Computed values

## Lu2ZrB6 in R-3m
PW91 results
remark: doubtful: it includes the strain energy of another functional's geometry
energy of mixing from LuB2 and ZrB2 in the P6/mmm structure: 1.456 meV/atom